{"formula": "Li4SeO5", "sg": "C2/c", "case": "(001) surface, 15.5 Å film", "xc": "PBEsol", "ionization potential [eV]": 5.45}
{"formula": "(010) silver indium ditelluride surface", "sg": "Pna21", "case": "film 9.1 angstroms in thickness", "xc": "r2SCAN", "ionization potential [eV]": 5.46}
{"formula": "MnFe3Ni", "sg": "R3m", "case": "(11-20) surface, 4.8 Å film", "xc": "HSE06", "remark": "doubtful: it includes the strain energy of another functional's geometry", "surface energy [J/m²]": 0.88}
{"formula": "(110) MgHgTe2 surface", "sg": "I-42d", "case": "film 11.4 angstroms in thickness", "xc": "N12", "electron affinity [eV]": 3.71}